DFT results

Calculations on orthorhombic germanium disulphide (GeS2) [Pna21] (constrained to the SiS2 lattice) with DFT (r2SCAN) yield a softest optical mode frequency at q = 0 (negative if unstable) of 75.88 cm^-1, a relative permittivity ε_r (electronic contribution, averaged over directions) of 5.866 and a zero-frequency electronic refractive index (directional average) of 2.422. When unstrained GeS2 (amorphous) is measured, the refractive index is 2.2 (at 589 nm).

With DFT-PBEsol, we obtain for Y2ScInN4 [R3m] a softest optical mode frequency at q = 0 (negative if unstable) of 91.34 cm^-1.